DFT results

When an As vacancy near where Al₂O₃ meets the cation-terminated (001) face of In₀.₅Ga₀.₅As (1.9 Å into the In0.5Ga0.5As from interface 2, the lower cation-terminated (001) face of In0.5Ga0.5As against Al2O3, at a site bonded to 2 Ga + 2 In) is calculated with HISS (remark: one site in one model; one charge is only metastable; the defect moves or rebonds away from this site; includes a wider rearrangement of the stack; the same calculation in HSE06 missed its lab check), the energy of the -1/-3 transition level relative to the valence-band edge of In₀.₅Ga₀.₅As is 1.52 eV and the energy of the -2/-3 transition level relative to the valence-band edge of In₀.₅Ga₀.₅As is 1.19 eV.